Simulation summary

Compound  System  Functional  Remark  Result
a-Si$_{3}$N$_{4}$ with 4.3 NH$_{2}$/nm² and 4.3 NH/nm²  reaction [C5H7O2]* + Hf(OiPr)4 → OiPr* + [C5H7O2]Hf(OiPr)3 (Hf(OiPr)4 = tetraisopropoxohafnium) at a full inhibitor layer of acetylacetone (enol) (bound by Hacac + NH2* → C5H7O2* + NH3; 3.4 per nm²), 1.16 nm² periodic slab model  optB88-vdW//r2SCAN+rVV10  not checked against measurements; crowded by its periodic images; from a constrained structure, not a true saddle; its edge-sharing tetrahedra may be unusually reactive; one patch of a glass that a learned potential made; the slab has a lower form  activation barrier (from the adsorbed state) 5.68 eV
reaction Ru(Me-amd)2(CO)2* → Ru(Me-amd)2(CO)* + CO* on Ru/Si-terminated CsCl-type RuSi(110)  Me-amd: N,N'-dimethylacetamidinate  harmonic transition-state theory on RPBE//rev-vdW-DF2  no saddle, as the path falls straight to the products  log10 of the backward rate constant in s⁻¹ (300 °C, per site at unit coverages) -5.2; log10 of the reaction probability per collision from the gas (300 °C) -24.8
hydroxylated monoclinic ZrO2(-111), with 4.5 bridging OH per nm²  reaction Ru(tmm)(CO)3 → Ru(tmm)(CO)2* + CO (Ru(tmm)(CO)3 = tricarbonyl(trimethylenemethane)ruthenium) at a full inhibitor layer of acetylacetone (enol) (bound by Hacac + OH* → C5H7O2* + H2O; 3.0 per nm²), 1.33 nm² cell, gas at 10 Pa  transition-state theory on ωB97M-V//r2SCAN+rVV10  not checked against measurements; from a constrained structure, not a true saddle; with estimated vibrations  log10 of the rate constant of the reaction from the adsorbed state in s⁻¹ (250 °C) -26.2
pseudomorphic Pd on clean cubic TaN(100)  -  r2SCAN+rVV10  this method missed its lab check on wetting; depends on the slab's thickness, as the crystal is unstable; includes a change of the substrate itself; a soft, vacancy-free slab, unlike the real crystal; the slab's layers can slide, which moves energies by 0.2 eV  binding energy per atom of the first monolayer against free atoms (positive if bound) 4.28 eV
Ag_4 on bare Si(100)-p(2×2) featuring buckled surface dimers, no passivation  most stable cluster geometry obtained, surface reaction not included  r2SCAN+rVV10  this method missed its lab check; may include a change of the surface itself  binding energy per atom against isolated adatoms (positive if bound) 0.12 eV; energy to detach one atom as an isolated adatom 0.13 eV
gas-phase reaction MoOCl4 + C6H5OH → Mo(OC6H5)(OH)Cl4  second reactant: a molecular model of a phenolic hydroxyl; surface modeled: an oxidised carbon mask, or a resist  transition-state theory with Eckart tunneling on ωB97M-V//ωB97X-D3(BJ)  not checked against measurements  log10 of the rate constant in cm³ molecule⁻¹ s⁻¹ (100 °C, high-pressure limit) -30.9; log10 of the rate constant in cm³ molecule⁻¹ s⁻¹ (200 °C, high-pressure limit) -27.8; log10 of the rate constant in cm³ molecule⁻¹ s⁻¹ (300 °C, high-pressure limit) -25.7; log10 of the rate constant in cm³ molecule⁻¹ s⁻¹ (400 °C, high-pressure limit) -24.2
amorphous 5:1:6 indium-gallium-zinc oxide  O atom (bonded to 1 In and 3 Zn; 2.86 Å from the defect) at interstitial H (charge -1; as a hydroxyl; nearest metals Zn at 2.3 Å, Zn at 2.3 Å, Zn at 2.5 Å, In at 2.6 Å and Ga at 2.7 Å)  HSE06 on r2SCAN geometries  such values missed their lab check; a learned potential made the glass; it may ionize in a larger cell; metals trap two of the electrons, and in HSE06 such forms are almost never as stable as charge +1; includes a lasting rearrangement of the glass  quadrupole coupling C_Q of ¹⁷O -3.01 MHz
amorphous 4:2:3 indium-gallium-zinc oxide  O atom (bonded to 3 In and 1 Zn at 2.03 to 2.31 Å), defect-free, melt-quenched sample 2  r2SCAN with semicore states  such values missed their lab check; a learned potential made the glass  quadrupole coupling C_Q of ¹⁷O -2.39 MHz
unsupported ultrathin film of alpha-phase Al$_{2}$O$_{3}$ (corundum, R$\bar{3}$c) consisting of 8 cation layers parallel to (10$\bar{1}$0)  indexed on a 4.8 × 4.8 × 13.0 Å cell, 2×1 cell, bare, doped with 1 Y for Al per 123 Å² cell, dopants in the middle layers  r2SCAN on r2SCAN+rVV10 geometries  not checked against measurements  solution energy (taking up bixbyite Y2O3 and giving off corundum) 1.680 eV per Y; magnitude of the change on doping in the vacuum-level step 0.03 eV
InGaZnO$_{4}$ in the amorphous state  O atom (bonded to 1 In, 1 Ga and 2 Zn; 3.75 Å from the defect) at interstitial H (charge -1; as a hydroxyl; nearest metals Zn at 2.4 Å, Ga at 2.4 Å, Zn at 2.5 Å, In at 2.7 Å and In at 2.8 Å)  r²SCAN  not checked against measurements; a learned potential made the glass; metals trap two of the electrons, and in HSE06 such forms are almost never as stable as charge +1; without the cell's charged background, about 0.2 eV higher per unit of positive charge; with the core hole its sign may differ  initial-state O 1s binding-energy shift (relative to its element's mean in the defect-free film) 0.16 eV; initial-state O 1s binding-energy shift (relative to the same atom without the defect) 0.13 eV
methylated amorphous SiO2 (a model of SiOCH), with 2.8 Si-CH3 and 1.4 OH per nm²  diethyl sulfide adsorbed, 1.45 nm² cell  r2SCAN+rVV10  one patch of a glass that a learned potential made; the slab may have a lower form  change in the cell's dipole moment on adsorption (positive if its positive end points outward) 0.00 e Å; zero-point correction to the adsorption energy 0.03 eV; harmonic entropy of adsorption (250 °C, 1 bar) -159 J/(mol K)
gaseous i-C3F7OCH3  name: heptafluoroisopropyl methyl ether  ωB97M-V without VV10//ωB97X-D3(BJ)  -  dipole moment 2.51 D; mean static electronic polarizability 9.13 Å³
electron-attachment-induced fragmentation of vapor-phase CF$_{2}$Cl$_{2}$ into CFCl$_{2}$⁻ and neutral F  -  CCSD(T)//ωB97X-D3(BJ)  not checked against measurements  thermochemical threshold energy at 0 K 2.82 eV
CH(SiCl)CHCHCHCH ring adsorbed on the silicon-terminated (210) face of TiSi (axes ordered b < c < a)  -  RPBE//rev-vdW-DF2  the same calculation in rev-vdW-DF2 missed its lab check  formation energy (against HCl(g), SiH4(g), CH4(g) and H2(g)) 5.74 eV
gaseous Rh(PH3)  name: (phosphine)rhodium  ωB97M-V//ωB97X-D3(BJ)  not checked against measurements  vertical ionization energy 7.03 eV; adiabatic ionization energy 6.81 eV; vertical electron affinity 0.07 eV
elementary step IrH(PF$_{3}$)$_{4}$* + H* → Ir(PF$_{3}$)$_{4}$* + H$_{2}$* on Ir(111)  -  r2SCAN+rVV10//rev-vdW-DF2  this method puts whole depositions too far uphill  reaction energy (each species adsorbed separately) -0.71 eV